At the rev-vdW-DF2 level, subsurface interstitial H under the Rh(111) surface (the most weakly bound atom of an adsorbed layer of 10.6 H atoms/nm² (6 per cell), with the others left on the surface, most stable site up to 2.15 Å deep) shows a h_H above the clean-surface top atomic plane of -0.86 Å, a minimum H–Rh interatomic distance of 1.83 Å, a nearest-neighbor H–H distance between this atom and the rest of the layer of 3.29 Å and a net charge on hydrogen (Bader partitioning) of -0.07 e.
According to rev-vdW-DF2, Si-terminated tetragonal MoSi$_2$(112) with subsurface interstitial H (H coverage of 1.2 atoms/nm², most favorable site 2.15 to 4.3 Å beneath the surface) has a h_H above the clean-surface top atomic plane of -3.52 Å, a minimum H–Si interatomic distance of 1.77 Å, a minimum H–Mo interatomic distance of 1.83 Å and a net charge on hydrogen (Bader partitioning) of -0.55 e.